formula	system	theory	remark	minimum Ga–O bond length [Å]	length of the longest gallium–oxygen bond [Å]
amorphous InGaZnO4 with 6.9 OH per nm²	surface Ga atom (bonded to 5 O; 4.4 Å below the adsorbate-free surface's top heavy atom) beside reacted H2S (split into SH (on Zn) and H (on O)), coverage 0.86 per nm²	r2SCAN+rVV10	one small patch, and a learned potential made the glass; the surface is metastable, as it has a lower form; other products may be lower	1.87	2.00